Relaxed structures from a DFT study of interstitial N at the threading edge (a-type) dislocation in GaN (P63mc)

They can include metastable forms and reference structures, such as a clean host or a free molecule. Learned potentials proposed many of the starting structures, and made any amorphous part.

The defect in the dipole's cell (Ga340N341, charge +1), relaxed in r2SCAN:
681
Lattice="27.1075 0 -0.0001 1.6682 27.6389 -0.0003 0 0 10.3674" pbc="T T T"
Ga 22.807 0.191 0.008
Ga 26.227 0.37 0.009
Ga 2.526 0.55 0.006
Ga 5.921 0.701 0.003
Ga 9.283 0.693 0
Ga 21.135 2.889 -0.001
Ga 24.458 2.947 0.001
Ga 0.729 3.101 0.002
Ga 4.148 3.298 0.001
Ga 7.611 3.467 0
Ga 27.402 8.53 -0.001
Ga 22.705 11.155 -0.001
Ga 25.763 11.255 0.001
Ga 24.218 13.965 0.003
Ga 27.198 14.21 -0.001
Ga 3.067 14.463 0
Ga 22.685 16.62 0.007
Ga 25.63 16.931 0.001
Ga 1.511 17.181 0.009
Ga 4.552 17.344 0.004
Ga 7.635 17.409 0
Ga 23.957 19.561 0.013
Ga 26.963 19.887 0.033
Ga 2.93 20.055 0.012
Ga 6.057 20.153 0.005
Ga 9.199 20.168 0.001
Ga 28.224 22.71 0.016
Ga 4.365 22.844 0.008
Ga 7.613 22.908 0.003
Ga 22.795 25.029 0.016
Ga 26.311 25.293 0.019
Ga 2.587 25.456 0.011
Ga 5.939 25.591 0.005
Ga 9.256 25.633 0.002
Ga 25.087 22.616 0.088
N 18.036 8.443 1.946
N 21.159 8.384 1.947
N 24.292 8.417 1.948
N 27.401 8.544 1.947
N 14.948 8.586 1.943
N 3.328 8.764 1.937
N 11.931 8.794 1.933
N 6.152 9.167 1.888
N 9.113 9.186 1.885
N 19.642 11.203 1.939
N 22.701 11.179 1.94
N 16.615 11.348 1.939
N 25.748 11.282 1.942
N 1.642 11.494 1.939
N 13.62 11.545 1.935
N 4.578 11.797 1.923
N 10.688 11.822 1.92
N 7.631 11.929 1.916
N 21.178 13.958 1.929
N 24.194 14.014 1.935
N 18.187 14.11 1.933
N 27.179 14.23 1.94
N 15.2 14.306 1.936
N 3.045 14.486 1.938
N 12.224 14.525 1.932
N 6.09 14.637 1.933
N 9.176 14.649 1.931
N 22.663 16.731 1.924
N 19.745 16.865 1.921
N 25.625 16.951 1.936
N 16.769 17.063 1.934
N 1.496 17.2 1.949
N 13.775 17.258 1.938
N 4.543 17.359 1.944
N 7.633 17.419 1.941
N 10.724 17.384 1.939
N 24.032 19.633 1.909
N 21.247 19.748 1.882
N 18.386 19.799 1.928
N 15.396 19.984 1.938
N 12.32 20.112 1.943
N 6.056 20.156 1.95
N 9.197 20.171 1.947
N 20.648 22.148 1.925
N 17.335 22.607 1.942
N 19.456 0.125 1.968
N 22.796 0.141 1.976
N 16.089 0.259 1.965
N 26.214 0.321 1.971
N 2.52 0.512 1.969
N 12.678 0.486 1.964
N 5.92 0.677 1.972
N 9.284 0.67 1.97
N 17.829 2.907 1.961
N 21.132 2.862 1.963
N 24.451 2.913 1.965
N 14.482 3.047 1.962
N 0.725 3.065 1.966
N 4.146 3.262 1.97
N 11.072 3.261 1.967
N 7.611 3.455 1.982
N 19.522 5.621 1.956
N 22.77 5.616 1.957
N 16.264 5.706 1.956
N 26.045 5.691 1.959
N 2.267 5.853 1.963
N 12.959 5.868 1.96
N 5.688 6.125 1.974
N 9.546 6.145 1.971
N 26.97 19.901 1.964
N 2.932 20.065 1.954
N 24.887 22.464 1.975
N 28.199 22.686 1.968
N 4.361 22.83 1.962
N 14.087 22.781 1.951
N 7.611 22.898 1.958
N 10.849 22.881 1.954
N 22.782 24.951 1.991
N 19.363 25.076 1.966
N 26.277 25.214 1.979
N 2.578 25.418 1.971
N 15.928 25.363 1.959
N 12.573 25.542 1.961
N 5.936 25.567 1.967
N 9.255 25.614 1.964
N 21.514 21.08 2.492
Ga 19.472 1.993 2.591
Ga 22.797 2.008 2.595
Ga 16.127 2.118 2.589
Ga 26.175 2.162 2.598
Ga 12.732 2.33 2.592
Ga 2.475 2.35 2.599
Ga 5.906 2.535 2.6
Ga 9.31 2.531 2.598
Ga 21.143 4.713 2.591
Ga 17.873 4.758 2.589
Ga 24.423 4.761 2.592
Ga 0.641 4.901 2.594
Ga 14.571 4.892 2.588
Ga 4.035 5.096 2.598
Ga 11.188 5.102 2.593
Ga 7.607 5.319 2.635
Ga 16.44 7.548 2.59
Ga 19.578 7.465 2.591
Ga 22.736 7.459 2.592
Ga 25.891 7.531 2.593
Ga 1.902 7.676 2.594
Ga 13.347 7.695 2.59
Ga 4.926 7.888 2.594
Ga 10.338 7.905 2.59
Ga 21.165 10.218 2.591
Ga 18.085 10.281 2.59
Ga 24.256 10.252 2.593
Ga 15.05 10.43 2.588
Ga 27.318 10.382 2.593
Ga 3.215 10.603 2.589
Ga 12.054 10.634 2.584
Ga 6.135 10.958 2.586
Ga 9.136 10.973 2.584
Ga 19.641 13.026 2.588
Ga 22.703 12.999 2.59
Ga 25.75 13.11 2.592
Ga 16.631 13.186 2.585
Ga 1.637 13.332 2.591
Ga 13.641 13.386 2.584
Ga 4.607 13.606 2.591
Ga 10.668 13.632 2.587
Ga 7.636 13.726 2.588
Ga 21.167 15.759 2.586
Ga 24.217 15.825 2.59
Ga 18.187 15.937 2.579
Ga 15.208 16.143 2.585
Ga 27.19 16.06 2.597
Ga 3.065 16.309 2.596
Ga 12.213 16.35 2.588
Ga 6.103 16.453 2.593
Ga 9.17 16.465 2.59
Ga 22.651 18.516 2.563
Ga 19.763 18.674 2.57
Ga 25.581 18.764 2.616
Ga 16.826 18.894 2.586
Ga 1.453 19.028 2.609
Ga 13.817 19.09 2.587
Ga 4.52 19.185 2.598
Ga 7.63 19.245 2.592
Ga 10.741 19.211 2.589
Ga 18.838 21.573 2.576
Ga 26.656 21.696 2.639
Ga 15.647 21.803 2.578
Ga 2.776 21.887 2.604
Ga 12.435 21.94 2.585
Ga 6.006 21.985 2.595
Ga 9.224 22.002 2.59
Ga 21.021 24.114 2.584
Ga 24.617 24.29 2.636
Ga 17.554 24.423 2.582
Ga 28.046 24.508 2.611
Ga 14.199 24.613 2.586
Ga 4.295 24.662 2.599
Ga 7.605 24.734 2.594
Ga 10.893 24.718 2.59
Ga 22.789 26.869 2.599
Ga 19.414 26.964 2.583
Ga 26.219 27.058 2.606
Ga 15.997 27.201 2.588
Ga 2.527 27.252 2.601
Ga 5.919 27.41 2.597
Ga 12.61 27.387 2.591
Ga 9.267 27.461 2.594
Ga 7.638 8.448 2.715
Ga 23.486 21.307 2.726
N 21.145 4.725 4.549
N 17.876 4.77 4.548
N 14.577 4.91 4.548
N 16.45 7.541 4.535
N 19.581 7.463 4.538
N 22.735 7.459 4.539
N 25.884 7.53 4.538
N 1.885 7.667 4.533
N 13.368 7.681 4.53
N 4.893 7.863 4.522
N 10.376 7.877 4.519
N 7.641 8.152 4.508
N 21.165 10.209 4.533
N 24.26 10.241 4.534
N 18.08 10.266 4.531
N 15.044 10.408 4.53
N 27.326 10.365 4.533
N 3.225 10.584 4.529
N 12.048 10.614 4.525
N 6.152 10.915 4.504
N 9.123 10.931 4.501
N 19.633 13.007 4.524
N 22.708 12.984 4.527
N 25.769 13.086 4.529
N 16.615 13.16 4.526
N 1.655 13.312 4.533
N 13.627 13.365 4.527
N 4.624 13.583 4.523
N 10.655 13.609 4.519
N 7.638 13.705 4.516
N 21.166 15.732 4.511
N 24.243 15.79 4.517
N 18.166 15.9 4.516
N 27.202 16.043 4.538
N 15.201 16.126 4.529
N 3.077 16.292 4.535
N 12.205 16.333 4.528
N 6.109 16.44 4.53
N 9.167 16.452 4.528
N 22.706 18.454 4.47
N 19.758 18.603 4.488
N 25.573 18.753 4.548
N 16.855 18.885 4.529
N 1.449 19.017 4.549
N 13.829 19.078 4.534
N 4.52 19.178 4.544
N 7.632 19.24 4.539
N 10.746 19.204 4.536
N 18.941 21.587 4.549
N 15.684 21.804 4.544
N 12.45 21.943 4.546
N 9.229 22.007 4.547
N 21.029 24.159 4.547
N 19.473 2.012 4.556
N 22.801 2.032 4.558
N 16.125 2.146 4.552
N 26.177 2.194 4.558
N 2.475 2.383 4.561
N 12.732 2.358 4.557
N 5.908 2.558 4.569
N 9.31 2.552 4.568
N 24.422 4.779 4.55
N 0.636 4.924 4.552
N 4.031 5.123 4.561
N 11.194 5.125 4.557
N 7.612 5.329 4.593
N 23.481 21.365 4.617
N 26.636 21.719 4.577
N 2.77 21.896 4.561
N 6.005 21.992 4.552
N 24.618 24.32 4.584
N 17.57 24.447 4.55
N 28.038 24.537 4.571
N 14.208 24.629 4.551
N 4.293 24.684 4.561
N 10.898 24.732 4.553
N 7.606 24.75 4.556
N 22.795 26.892 4.569
N 19.408 27.004 4.552
N 26.222 27.093 4.566
N 15.998 27.23 4.554
N 2.527 27.286 4.563
N 5.921 27.436 4.562
N 12.611 27.409 4.557
N 9.268 27.481 4.56
Ga 19.458 0.164 5.186
Ga 22.813 0.186 5.188
Ga 16.073 0.31 5.181
Ga 26.223 0.363 5.192
Ga 2.525 0.549 5.19
Ga 12.671 0.521 5.183
Ga 5.921 0.701 5.187
Ga 9.282 0.693 5.184
Ga 17.827 2.933 5.18
Ga 21.136 2.887 5.182
Ga 24.459 2.945 5.184
Ga 0.728 3.1 5.185
Ga 14.476 3.081 5.178
Ga 4.148 3.298 5.184
Ga 11.069 3.296 5.18
Ga 7.611 3.467 5.184
Ga 19.523 5.631 5.178
Ga 22.772 5.627 5.18
Ga 16.267 5.715 5.175
Ga 26.044 5.706 5.179
Ga 2.263 5.868 5.175
Ga 12.962 5.879 5.17
Ga 5.691 6.153 5.171
Ga 9.539 6.175 5.167
Ga 18.035 8.432 5.179
Ga 21.16 8.377 5.181
Ga 24.293 8.409 5.182
Ga 27.401 8.531 5.182
Ga 14.951 8.568 5.179
Ga 3.323 8.744 5.181
Ga 11.939 8.771 5.177
Ga 6.187 9.111 5.159
Ga 9.084 9.129 5.156
Ga 19.636 11.18 5.181
Ga 22.705 11.158 5.183
Ga 16.602 11.32 5.179
Ga 25.762 11.258 5.183
Ga 1.656 11.471 5.182
Ga 13.61 11.52 5.176
Ga 4.601 11.767 5.176
Ga 10.668 11.793 5.173
Ga 7.633 11.904 5.172
Ga 21.175 13.92 5.181
Ga 24.216 13.976 5.183
Ga 18.165 14.066 5.178
Ga 27.2 14.206 5.186
Ga 15.183 14.279 5.177
Ga 3.067 14.462 5.184
Ga 12.205 14.501 5.178
Ga 6.1 14.62 5.18
Ga 9.17 14.632 5.178
Ga 22.695 16.656 5.159
Ga 19.713 16.77 5.179
Ga 25.641 16.932 5.201
Ga 16.757 17.037 5.18
Ga 1.512 17.18 5.193
Ga 13.762 17.237 5.181
Ga 4.552 17.345 5.188
Ga 7.634 17.409 5.184
Ga 10.717 17.37 5.182
Ga 21.286 19.34 5.246
Ga 24.024 19.655 5.249
Ga 18.425 19.776 5.19
Ga 26.967 19.895 5.203
Ga 15.41 19.969 5.183
Ga 2.932 20.06 5.198
Ga 12.325 20.104 5.183
Ga 6.058 20.154 5.189
Ga 9.198 20.168 5.185
Ga 20.634 22.4 5.213
Ga 17.356 22.625 5.188
Ga 28.199 22.703 5.209
Ga 4.363 22.845 5.193
Ga 14.097 22.79 5.182
Ga 7.613 22.909 5.187
Ga 10.853 22.89 5.184
Ga 22.836 25.023 5.202
Ga 19.324 25.173 5.183
Ga 26.286 25.257 5.211
Ga 15.92 25.396 5.183
Ga 2.582 25.452 5.196
Ga 5.939 25.592 5.189
Ga 9.256 25.633 5.186
Ga 12.57 25.564 5.183
Ga 24.872 22.478 5.294
N 16.084 0.272 7.147
N 12.679 0.485 7.148
N 17.828 2.911 7.145
N 21.133 2.869 7.146
N 24.455 2.92 7.149
N 0.728 3.069 7.149
N 14.479 3.051 7.145
N 19.521 5.622 7.139
N 22.771 5.617 7.14
N 16.263 5.706 7.14
N 26.047 5.693 7.143
N 2.269 5.854 7.146
N 12.957 5.869 7.144
N 18.034 8.441 7.129
N 21.159 8.382 7.13
N 24.293 8.415 7.131
N 27.404 8.543 7.13
N 14.946 8.585 7.127
N 3.328 8.766 7.121
N 11.93 8.795 7.117
N 6.152 9.168 7.072
N 9.113 9.186 7.068
N 19.639 11.193 7.121
N 22.702 11.17 7.123
N 16.612 11.343 7.122
N 25.753 11.273 7.124
N 1.642 11.498 7.124
N 13.62 11.545 7.119
N 4.578 11.798 7.107
N 10.687 11.823 7.103
N 7.631 11.93 7.1
N 21.173 13.93 7.111
N 24.205 13.986 7.115
N 18.18 14.095 7.117
N 27.176 14.24 7.128
N 15.2 14.308 7.12
N 3.045 14.488 7.121
N 12.223 14.527 7.116
N 6.09 14.638 7.116
N 9.176 14.65 7.114
N 22.68 16.626 7.074
N 19.73 16.817 7.107
N 25.607 16.979 7.139
N 16.774 17.066 7.12
N 1.493 17.206 7.132
N 13.776 17.26 7.121
N 4.542 17.359 7.128
N 7.633 17.419 7.125
N 10.725 17.385 7.123
N 21.296 19.506 7.097
N 18.429 19.801 7.115
N 26.955 19.916 7.14
N 15.412 19.985 7.123
N 2.926 20.064 7.14
N 12.327 20.111 7.127
N 6.055 20.155 7.135
N 9.199 20.171 7.131
N 20.826 22.315 7.131
N 17.396 22.597 7.138
N 4.362 22.829 7.148
N 14.107 22.777 7.137
N 7.613 22.897 7.142
N 10.856 22.879 7.139
N 19.358 25.122 7.148
N 15.935 25.359 7.144
N 12.576 25.539 7.145
N 9.257 25.613 7.148
N 19.458 0.138 7.154
N 22.804 0.16 7.157
N 26.22 0.332 7.155
N 2.522 0.514 7.153
N 5.921 0.677 7.156
N 9.285 0.67 7.154
N 4.147 3.262 7.153
N 11.072 3.261 7.15
N 7.611 3.455 7.166
N 5.689 6.126 7.157
N 9.545 6.145 7.155
N 23.928 19.689 7.174
N 24.901 22.485 7.2
N 28.2 22.685 7.163
N 22.802 25.001 7.172
N 26.288 25.241 7.172
N 2.581 25.421 7.156
N 5.937 25.567 7.151
Ga 22.397 21.069 7.725
Ga 19.473 2.001 7.775
Ga 22.8 2.018 7.777
Ga 16.124 2.125 7.773
Ga 26.178 2.168 7.78
Ga 12.732 2.33 7.776
Ga 2.476 2.351 7.782
Ga 5.907 2.535 7.784
Ga 9.31 2.53 7.781
Ga 21.144 4.716 7.774
Ga 17.872 4.76 7.773
Ga 24.425 4.765 7.776
Ga 0.643 4.903 7.777
Ga 14.569 4.894 7.772
Ga 4.036 5.097 7.782
Ga 11.188 5.102 7.777
Ga 7.608 5.319 7.819
Ga 16.439 7.548 7.774
Ga 19.578 7.465 7.774
Ga 22.737 7.458 7.775
Ga 25.893 7.531 7.777
Ga 1.904 7.676 7.778
Ga 13.346 7.695 7.774
Ga 4.926 7.889 7.777
Ga 10.337 7.905 7.774
Ga 21.165 10.214 7.775
Ga 24.258 10.248 7.776
Ga 18.082 10.276 7.774
Ga 15.047 10.428 7.772
Ga 27.321 10.379 7.777
Ga 3.215 10.605 7.773
Ga 12.053 10.635 7.768
Ga 6.135 10.959 7.77
Ga 9.136 10.973 7.768
Ga 19.636 13.012 7.772
Ga 22.705 12.987 7.773
Ga 25.76 13.097 7.776
Ga 16.625 13.179 7.77
Ga 1.636 13.338 7.774
Ga 13.64 13.387 7.768
Ga 4.606 13.608 7.774
Ga 10.668 13.632 7.771
Ga 7.636 13.726 7.772
Ga 21.164 15.724 7.768
Ga 24.235 15.788 7.774
Ga 18.176 15.918 7.771
Ga 15.209 16.147 7.769
Ga 27.181 16.08 7.777
Ga 3.061 16.313 7.779
Ga 12.215 16.351 7.772
Ga 6.102 16.454 7.776
Ga 9.17 16.466 7.774
Ga 22.703 18.368 7.757
Ga 19.769 18.623 7.776
Ga 25.525 18.837 7.781
Ga 16.849 18.904 7.771
Ga 1.43 19.039 7.784
Ga 13.828 19.092 7.772
Ga 4.515 19.185 7.78
Ga 7.631 19.245 7.776
Ga 10.745 19.212 7.773
Ga 18.962 21.574 7.759
Ga 26.572 21.732 7.757
Ga 15.68 21.802 7.766
Ga 2.765 21.889 7.778
Ga 12.446 21.94 7.77
Ga 6.005 21.984 7.777
Ga 9.227 22.002 7.774
Ga 21.05 24.182 7.764
Ga 24.622 24.245 7.779
Ga 17.573 24.427 7.769
Ga 28.038 24.509 7.779
Ga 14.206 24.611 7.771
Ga 4.293 24.661 7.78
Ga 7.605 24.733 7.777
Ga 10.896 24.717 7.774
Ga 22.804 26.886 7.777
Ga 19.409 26.986 7.772
Ga 26.222 27.069 7.779
Ga 15.999 27.201 7.773
Ga 2.527 27.254 7.782
Ga 5.919 27.41 7.78
Ga 12.612 27.386 7.775
Ga 9.267 27.46 7.778
Ga 7.638 8.448 7.898
N 19.473 2.013 9.741
N 22.801 2.035 9.743
N 16.124 2.145 9.738
N 26.177 2.197 9.742
N 2.475 2.384 9.745
N 12.732 2.357 9.741
N 21.144 4.726 9.733
N 17.876 4.77 9.732
N 24.423 4.78 9.734
N 0.636 4.925 9.736
N 14.577 4.91 9.732
N 4.031 5.124 9.744
N 11.195 5.125 9.741
N 16.449 7.541 9.719
N 19.581 7.463 9.722
N 22.735 7.459 9.723
N 25.885 7.53 9.722
N 1.885 7.667 9.717
N 13.368 7.682 9.714
N 4.893 7.864 9.706
N 10.376 7.877 9.702
N 7.641 8.152 9.691
N 21.164 10.207 9.717
N 24.261 10.24 9.718
N 18.079 10.264 9.715
N 15.045 10.41 9.714
N 27.328 10.364 9.717
N 3.225 10.585 9.712
N 12.048 10.615 9.708
N 6.152 10.915 9.688
N 9.123 10.931 9.685
N 19.629 13.002 9.709
N 22.708 12.979 9.711
N 25.773 13.081 9.714
N 16.618 13.163 9.712
N 1.653 13.316 9.716
N 13.629 13.366 9.711
N 4.623 13.584 9.707
N 10.656 13.61 9.703
N 7.638 13.706 9.7
N 21.162 15.716 9.697
N 24.241 15.773 9.707
N 18.18 15.91 9.708
N 15.206 16.128 9.712
N 27.197 16.054 9.719
N 3.074 16.294 9.719
N 12.207 16.334 9.712
N 6.108 16.44 9.714
N 9.168 16.452 9.712
N 22.683 18.363 9.677
N 19.796 18.623 9.699
N 25.555 18.792 9.719
N 16.867 18.888 9.712
N 1.436 19.022 9.732
N 13.834 19.079 9.718
N 4.517 19.177 9.727
N 7.632 19.24 9.722
N 10.747 19.204 9.72
N 22.308 21.154 9.687
N 18.977 21.593 9.717
N 15.693 21.805 9.728
N 2.766 21.892 9.742
N 12.453 21.943 9.729
N 6.003 21.991 9.735
N 9.229 22.007 9.731
N 17.577 24.449 9.735
N 14.211 24.629 9.735
N 4.292 24.682 9.744
N 7.606 24.75 9.739
N 10.898 24.732 9.736
N 19.407 27.004 9.743
N 26.218 27.104 9.748
N 15.999 27.228 9.737
N 2.526 27.286 9.746
N 5.921 27.436 9.746
N 12.611 27.409 9.741
N 9.268 27.481 9.744
N 5.908 2.558 9.753
N 9.31 2.551 9.751
N 7.612 5.329 9.777
N 26.616 21.709 9.753
N 21.028 24.191 9.751
N 24.596 24.311 9.768
N 28.036 24.536 9.752
N 22.802 26.895 9.756
Ga 6.187 9.111 10.343
Ga 9.084 9.13 10.34
Ga 21.338 19.552 10.284
Ga 20.813 22.32 10.296
Ga 17.39 22.615 10.346
Ga 19.456 0.164 10.365
Ga 16.075 0.306 10.365
Ga 12.672 0.519 10.366
Ga 17.826 2.933 10.363
Ga 14.476 3.08 10.363
Ga 11.069 3.296 10.364
Ga 19.523 5.631 10.363
Ga 22.771 5.627 10.364
Ga 16.267 5.715 10.359
Ga 26.044 5.706 10.363
Ga 2.264 5.868 10.359
Ga 12.962 5.879 10.354
Ga 5.691 6.154 10.355
Ga 9.54 6.174 10.351
Ga 18.035 8.431 10.364
Ga 21.159 8.376 10.365
Ga 24.293 8.408 10.366
Ga 14.951 8.568 10.362
Ga 3.323 8.745 10.365
Ga 11.939 8.771 10.361
Ga 19.634 11.178 10.365
Ga 16.604 11.323 10.363
Ga 1.655 11.473 10.364
Ga 13.61 11.52 10.36
Ga 4.601 11.768 10.36
Ga 10.668 11.793 10.356
Ga 7.633 11.904 10.356
Ga 21.171 13.913 10.365
Ga 18.17 14.075 10.361
Ga 15.184 14.281 10.361
Ga 12.206 14.502 10.362
Ga 6.101 14.62 10.364
Ga 9.17 14.632 10.362
Ga 19.735 16.804 10.356
Ga 16.764 17.041 10.361
Ga 13.765 17.238 10.364
Ga 10.718 17.371 10.366
Ga 18.443 19.789 10.359
Ga 15.418 19.97 10.364
Ga 12.328 20.104 10.366
Ga 14.104 22.789 10.361
Ga 10.855 22.889 10.366
Ga 19.345 25.154 10.359
Ga 15.926 25.392 10.363
Ga 12.571 25.563 10.366
